Simulation summary

zinc-blende GaAs (F-43m), Cl on As's site, neutral, Cl relaxed off the site by r²SCAN (remark: rough, as an atom is too loosely held to be harmonic) -> Cl self-force constant along the softest principal axis 1.0 eV/Å², on-site force constant of Cl along the intermediate principal axis 3.9 eV/Å², largest eigenvalue of the on-site force-constant matrix of Cl 5.9 eV/Å²
diamond (carbon), Cl substitutional, charge +2, 1 unpaired electron by PBEsol (remark: from a small supercell, whose images affect the defect strongly; the force constants are rough) -> Cl self-force constant along the softest principal axis 29.4 eV/Å², on-site force constant of Cl along the intermediate principal axis 31.1 eV/Å², largest eigenvalue of the on-site force-constant matrix of Cl 31.1 eV/Å²